According to RPBE, the (11-20) surface of ZrNiIr (P63/mmc) has an adsorption energy of atomic hydrogen at the GGA-RPBE level of -0.667 eV.